Calculated properties

Pd6Y2B in P4/mmm, No. 123, point defect V_Pd⁰ (14-fold site), 36-atom supercell | HSE06 | density of states within about 0.4 eV of the Fermi energy: 0.219 states/eV per atom
Ga2PtRhTi2 in P-6m2, No. 187 | N12 | density of states within about 0.4 eV of the Fermi energy: 0.611 states/eV per atom
Ag7Cu in Fm-3m, neutral N interstitial, 32-atom cell | HISS | density of states within about 0.4 eV of the Fermi energy: 0.251 states/eV per atom
inverse trirutile V2WO6, point defect Ir_V, 1/8 substitution | r2SCAN+D3(BJ)-ATM | density of states within about 0.4 eV of the Fermi energy: 0.288 states/eV per atom | spin polarisation near the Fermi level: 96.11 % | total magnetic moment per cell: 14 μ_B | highest spin moment of any atom: 1.604 μ_B
Nb4GeC2Sb in P-6m2, No. 187, point defect Ga_Ge, 1/4 substitution | r2SCAN+rVV10 | density of states within about 0.4 eV of the Fermi energy: 0.441 states/eV per atom
Al5Mo in P6_322, No. 182 | PBEsol | density of states within about 0.4 eV of the Fermi energy: 0.207 states/eV per atom
Zr2Hf2N3 in P-1, No. 2, point defect O_N (next to 2 Hf and 4 Zr), 1/12 substitution | PBEsol | density of states within about 0.4 eV of the Fermi energy: 0.375 states/eV per atom
epsilon-FeSi-type NiSi, point defect Rh_Si, 1/16 substitution | optB88-vdW | density of states within about 0.4 eV of the Fermi energy: 0.349 states/eV per atom
Sn3InAg12 in P4/mmm, No. 123, point defect V_Ag⁰ (site 2 of 5), 32-atom supercell | HSE06 | density of states within about 0.4 eV of the Fermi energy: 0.297 states/eV per atom
ReNb2TaS8 in Imm2, No. 44 | BEEF-vdW | density of states within about 0.4 eV of the Fermi energy: 0.394 states/eV per atom
MAX-phase GaTa2C, point defect La_Ta, 1/16 substitution | HSE06 | density of states within about 0.4 eV of the Fermi energy: 0.294 states/eV per atom
TaZr2Se6 in P-1, No. 2 | SOGGA11 | density of states within about 0.4 eV of the Fermi energy: 0.330 states/eV per atom
W3NbSe5Te3 in P1, No. 1, point defect S_Se (site 5 of 5), 1/10 substitution | rMS-RPBEl | density of states within about 0.4 eV of the Fermi energy: 0.408 states/eV per atom
OsPuB4 in Cmmm, No. 65, point defect V_Pu⁰, 24-atom supercell | PBEsol (remark: not the ground state) | density of states within about 0.4 eV of the Fermi energy: 0.749 states/eV per atom | spin polarisation near the Fermi level: 73.17 % | total magnetic moment per cell: 12.9 μ_B | highest spin moment of any atom: 4.033 μ_B
Ti6N in C2/m, No. 12, point defect Hf_Ti, 1/24 substitution | PBEsol | density of states within about 0.4 eV of the Fermi energy: 0.967 states/eV per atom
Zn10Cu2Sc in P-1, No. 2, point defect V_Zn⁰ (12-fold site), 26-atom supercell | r2SCAN+D3(BJ) | density of states within about 0.4 eV of the Fermi energy: 0.366 states/eV per atom
Mg3HfZr12 in P4/mmm, neutral Zr vacancy (site 2 of 5), 32-atom cell | HSE06 | density of states within about 0.4 eV of the Fermi energy: 0.867 states/eV per atom
Pt7ScCa2P3 in I-4m2, No. 119 | PBEsol | density of states within about 0.4 eV of the Fermi energy: 0.320 states/eV per atom
Pd6BaSi4 in P-6m2, No. 187 | HSE06 | density of states within about 0.4 eV of the Fermi energy: 0.319 states/eV per atom
antiperovskite InSc3N, point defect W_In, 1/8 substitution | r2SCAN | density of states within about 0.4 eV of the Fermi energy: 0.443 states/eV per atom
ordered Si0.5Sn0.5 in P1, No. 1 | r2SCAN | density of states within about 0.4 eV of the Fermi energy: 0.065 states/eV per atom
AgAuCa2 in Fm-3m, No. 225, point defect Pd_Au, 1/8 substitution | r2SCAN+SOC | density of states within about 0.4 eV of the Fermi energy: 0.562 states/eV per atom
BiIn4AuNi6 in P-6m2, No. 187, point defect Pb_In (site 2 of 3), 1/12 substitution | HSE06 | density of states within about 0.4 eV of the Fermi energy: 0.360 states/eV per atom
Ni8LaCa3 in R3m, No. 160, point defect V_Ca⁰ (next to 1 Ca, 3 La and 12 Ni), 36-atom supercell | r2SCAN+rVV10 | density of states within about 0.4 eV of the Fermi energy: 0.780 states/eV per atom
CaBa5 in P4/mmm, No. 123, point defect Ca_i⁰, 24-atom supercell | HSE06 | density of states within about 0.4 eV of the Fermi energy: 1.211 states/eV per atom
Sr2Ca6IrPd in Fm-3m, neutral Pd interstitial, 30-atom cell | HISS | density of states within about 0.4 eV of the Fermi energy: 0.576 states/eV per atom
Mo20B11C in C222, No. 21 | r2SCAN | density of states within about 0.4 eV of the Fermi energy: 0.505 states/eV per atom
A15 AuV3 in Pm-3n, No. 223, point defect Ge_Au, 1/8 substitution | HISS | density of states within about 0.4 eV of the Fermi energy: 0.561 states/eV per atom
Hg2Rh in P4/mmm, No. 123, point defect Cd_Hg, 1/16 substitution | r2SCAN+SOC | density of states within about 0.4 eV of the Fermi energy: 0.386 states/eV per atom
Sn3Nb10Ta2As in Pmmm, No. 47, point defect Ga_Sn (next to 12 Nb), 1/6 substitution | r2SCAN+SOC | density of states within about 0.4 eV of the Fermi energy: 0.962 states/eV per atom
ordered ScCoGe0.5Si0.5 in P4mm, No. 99 | r2SCAN | density of states within about 0.4 eV of the Fermi energy: 0.609 states/eV per atom | Hill shear modulus: 77.23 GPa | VRH Young's modulus: 192.0 GPa | C11: 228.6 GPa | C12: 84.76 GPa | C13: 76.09 GPa
Pt2SrBa3O9 in P-3m1, No. 164, point defect Ca_Ba (9-fold site), 1/6 substitution | vdW-DF-cx | density of states within about 0.4 eV of the Fermi energy: 0.658 states/eV per atom